First-principles data

r2SCAN+rVV10 run on Al₁₅As₈Bi₈Ir (space group C2) finished: bulk elastic modulus = 59 GPa
DFT (r2SCAN) run on BaCuN (space group C2/c) finished: density ρ = 5.76 g/cm3, energy relative to the most stable decomposition products = -37 meV/atom, E_coh per atom = 4.06 eV atom⁻¹, density of states at the Fermi level = 0.02 per eV per atom
DFT (r2SCAN) run on InNd₄Se₃ (space group I4/mmm) (remark: 4f moments left out) finished: net magnetization = 0.00 μ_B/atom
hybrid DFT (HSE06) run on Ba3Pb2O7 (space group I4/mmm) finished: calculated bandgap energy = 1.16 eV
DFT (r2SCAN) run on lead palladium oxide (space group Imma), neutral V_O, O-rich finished: E_form = 2.90 eV
r2SCAN+rVV10 run on AsMgNa (space group P4/nmm) finished: formation enthalpy = -0.79 eV atom⁻¹
DFT (r2SCAN) run on TiV₄W(310) surface (space group C2/m) finished: E_vac − E_F = 4.79 eV
DFT (r2SCAN) run on MgSeTeZn (space group R3m) finished: bulk elastic modulus = 49 GPa
DFT (r2SCAN) run on L12 MnNi₃(111) surface finished: r²SCAN adsorption energy of H = -0.66 eV, r²SCAN adsorption energy of Cl = -1.64 eV, r2SCAN adsorption energy of H relative to that of Cl = 0.98 eV
r2SCAN+rVV10 run on Ba₂Ca₃Mg₂ (space group I4/mmm) finished: formation enthalpy = -0.03 eV atom⁻¹
DFT (r2SCAN) run on BS₂Tl (space group R3̄m) finished: vertical energy gap from the conduction band edge to the next band up = 0.40 eV, minimum splitting between the top two valence bands near the VBM = 0.00 eV, hole effective mass in the lightest direction = 2.11 m0, largest principal effective mass of holes = 3.54 m0, absolute VBM offset between spin channels = 0.00 eV, energy separation between the highest and second-highest valence bands at the VBM k-point = 0.17 eV
DFT (r2SCAN) run on LiO₆TaTe(112̄6) surface (space group R3) finished: surface energy σ = 1.36 J/m²